Calculated properties

An O atom (bonded to 2 In, 1 Ga and 1 Zn; 3.45 Å from the defect) at interstitial H (charge +1; as a hydroxyl; nearest metals Ga at 2.4 Å, Zn at 2.6 Å, Ga at 2.7 Å, Ga at 3.3 Å and In at 3.4 Å) in amorphous oxide with a metal composition of In:Ga:Zn = 1:2:1 was studied in r²SCAN (remark: such values missed their lab check; a learned potential made the glass), where its C_Q (e²qQ/h) of ¹⁷O equals 4.73 MHz and its asymmetry ηQ of the quadrupole coupling tensor equals 0.14. Within HSE06 on r2SCAN geometries, an O atom (bonded to 1 Ga and 2 Zn; 2.89 Å from the defect) (the lower in coupling of 2 such) at interstitial H (charge -1; as H on metal; nearest metals Zn at 1.6 Å, Ga at 2.2 Å, Ga at 2.6 Å, Ga at 3.0 Å and Zn at 3.1 Å) in amorphous In-Ga-Zn oxide (In:Ga:Zn = 1:1:4) (remark: such values missed their lab check; a learned potential made the glass; usually not the lowest form at this charge; includes a lasting rearrangement of the glass) is found to have a C_Q (e²qQ/h) of ¹⁷O of 4.80 MHz.